Sc2LuY3O9 (P3m1) / WC / calculated band gap Eg 3.2 eV